Computed values

r²SCAN run on rhombohedral Y8NTe4S3 (R-3m) finished: ε″ (interband, 0.5 eV) = 40, ε″ (interband, 0.75 eV) = 33, ε″ (interband, 1 eV) = 16, ε″ (interband, 1.25 eV) = 16, ε″ (interband, 1.5 eV) = 12, ε″ (interband, 2 eV) = 9.3
r²SCAN run on orthorhombic Pd-Ag-Zn compound Pd6AgZn2 (Fmmm) finished: ε″ (interband, 3 eV) = 9.3, ε″ (interband, 5 eV) = 5.5
r²SCAN run on tetragonal Ta-Ru-Zn compound Ta3Ru4Zn (P4/mmm) finished: ε″ (interband, 0.5 eV) = 25, ε″ (interband, 0.75 eV) = 27, ε″ (interband, 1 eV) = 24, ε″ (interband, 1.25 eV) = 21, ε″ (interband, 1.5 eV) = 27, ε″ (interband, 2 eV) = 27
r²SCAN run on LaAgZn3 (Cmcm) finished: ε″ (interband, 3 eV) = 6.6, ε″ (interband, 5 eV) = 7.2
r²SCAN run on trigonal In-Ga-Sn compound In2Ga6Sn (P-3m1) finished: ε″ (interband, 0.5 eV) = 215, ε″ (interband, 0.75 eV) = 160, ε″ (interband, 1 eV) = 114, ε″ (interband, 1.25 eV) = 75, ε″ (interband, 1.5 eV) = 55, ε″ (interband, 2 eV) = 27
r²SCAN run on tetragonal Ca-Y-Au compound Ca2YAu2 (P4/mbm) finished: ε″ (interband, 3 eV) = 3.7, ε″ (interband, 5 eV) = 4.6
r²SCAN+rVV10 run on trigonal SnGeTe3 (P-31m) finished: ε″ (interband, 0.5 eV) = 7.0, ε″ (interband, 0.75 eV) = 5.4, ε″ (interband, 1 eV) = 5.3, ε″ (interband, 1.25 eV) = 7.6, ε″ (interband, 1.5 eV) = 11, ε″ (interband, 2 eV) = 12
r²SCAN run on Nb3Au2 (I4/mmm) finished: ε″ (interband, 0.5 eV) = 111, ε″ (interband, 0.75 eV) = 51, ε″ (interband, 1 eV) = 31, ε″ (interband, 1.25 eV) = 27, ε″ (interband, 1.5 eV) = 33, ε″ (interband, 2 eV) = 24